Calculated properties

r2SCAN+rVV10 gives the etch step (*N)SiF3 + HCl(g) → *NH + SiClF3(g) (HCl breaking the last Si-N back bond; once the site has reacted with 2 HF) on a-Si3N4 surface model with 4.3 NH2 sites and 4.3 NH sites per nm² (Si site with initial Si-F bond lengths of 1.58, 1.58 and 1.58 Å and Si-N of 1.67 Å, cleavage of the 1.67 Å bond, 1.16 nm² surface cell) (remark: not checked against measurements; its edge-sharing tetrahedra may be unusually reactive; one patch of a glass that a learned potential made; one site of one small amorphous model; the surface is metastable, as it has a lower form) a reaction energy from separated reactants to separated products of 0.41 eV, a reaction energy ΔEr (free reactants to adsorbed products, desorption excluded) of 0.05 eV and an energy required to desorb the volatile reaction product of 0.36 eV.